DFT results

Task: estimate the r²SCAN+rVV10 result for NiAs-type IrSb.
Answer: net magnetic moment 0.00 μB per atom

Task: estimate the r²SCAN+rVV10 result for K2TlCl3 (space group Cmmm) (remark: without LO-TO splitting).
Answer: highest zone-center phonon frequency 163 cm⁻¹

Task: estimate the r²SCAN+rVV10 result for Ge2SiH (space group R-3m, No. 166).
Answer: mean electron effective mass 0.14 electron masses

Q: What does r²SCAN+rVV10 give for Y2ZnSe4 spinel?
A: The net magnetic moment is 0.00 μB per atom.

Task: estimate the r²SCAN+D4 result for PtTe2 (space group P-3m1, No. 164).
Answer: density 9.91 g/cm³, energy above competing phases -81 meV/atom and states at Fermi level 0.40 per eV per atom
Experiment gives it a density of 9.8 g/cm³ (CdI2 type, single crystal, slightly Pt-deficient, trace S, hydrostatic weighing).

Q: What does r²SCAN+rVV10 give for tetragonal CsPb2Cl5 (space group I4/mcm) (remark: without LO-TO splitting)?
A: The highest zone-center phonon frequency is 220 cm⁻¹.

Task: estimate the r²SCAN+rVV10 result for Li2MoO4 (space group C2/c, No. 15).
Answer: lowest optical vibration at Γ 100 cm⁻¹ and highest vibration at Γ, with the longitudinal shift 966 cm⁻¹

Q: What does DFT-r2SCAN give for Ti2MoIr (space group Fm-3m, No. 225)?
A: The plasma energy in r2SCAN is 5.74 eV, the resistivity at 300 K of a square wire 8 nm wide in r2SCAN is 29.3 μΩ cm, the phonon-limited resistivity at 77 K by Ziman's formula in r2SCAN is 2.13 μΩ cm, the rise of the phonon-limited resistivity with temperature at 300 K in r2SCAN is 0.38 % per K, the Drude lifetime of the electrons at 300 K in r2SCAN is 7.8 fs and the ratio of the highest to the lowest resistivity by direction in r2SCAN is 1.